At the r2SCAN-D4//ωB97X-D3(BJ) level, the gas-phase dissociation CH2FI → CH2I + F (remark: not checked against measurements) shows an energy required to break the bond at T = 0 K of 4.47 eV.
According to DFT (r2SCAN), an O atom (bonded to 1 In, 1 Ga and 2 Zn; 2.97 Å from the defect) at an O vacancy holding one H (charge +1; as H on metal; the missing O was bonded to 1 In and 2 Zn; nearest metals Zn at 1.8 Å, In at 2.0 Å, Zn at 3.0 Å, Zn at 3.1 Å and Ga at 3.1 Å) in amorphous In-Ga-Zn oxide (In:Ga:Zn = 1:1:4) (remark: such values missed their lab check; a learned potential made the glass; the sign means little, as η is near 1) has a ¹⁷O quadrupole coupling constant (C_Q) of -1.70 MHz and a quadrupolar asymmetry parameter η$_{Q}$ of 0.99.